{"formula": "InGaZnO4 (amorphous, quench rate = 3 K/ps)", "case": "In atom (bonded to 5 O; to 4 O without the defect; 3.37 Å from the defect) at an O vacancy (charge +2; the missing O was bonded to 2 In and 1 Zn; nearest metals In at 2.2 Å, Zn at 2.5 Å, Ga at 2.9 Å, In at 3.4 Å and Zn at 3.5 Å)", "xc": "LAK on r2SCAN geometries", "remark": "such values missed their lab check, which had only other elements; a learned potential made the glass; the sign means little, as η is near 1", "quadrupole coupling C_Q of ¹¹⁵In [MHz]": -299}